Computed values

rev-vdW-DF2 gives InBN2 in P-6m2, no. 187 an E_f of 1.15 eV atom⁻¹. GGA-PBE predicts that PbSnO3 in R32 has an E_f of -1.32 eV atom⁻¹. GGA-PBE predicts that Fe4Co3Ni in P4/mmm, no. 123 has an E_f of -0.04 eV atom⁻¹. GGA-PBE predicts that WPtS2Se2 in P-3m1, no. 164 (remark: doubtful: it includes the strain energy of another functional's geometry) has an E_f of -0.30 eV atom⁻¹. DFT-LDA predicts that MoSSe in P6_3mc, no. 186 has an E_f of -0.91 eV atom⁻¹. DFT-LDA predicts that CdIn2GeO6 in P-6m2, no. 187 (remark: doubtful: it includes the strain energy of another functional's geometry) has an E_f of -1.55 eV atom⁻¹. DFT-LDA predicts that ScSb3Se3Te3 in Cm, no. 8 (remark: doubtful: it includes the strain energy of another functional's geometry) has an E_f of -0.43 eV atom⁻¹. rSCAN predicts that Ag5CuSn2 in Pmm2, no. 25 (remark: doubtful: it includes the strain energy of another functional's geometry) has an E_f of 0.05 eV atom⁻¹.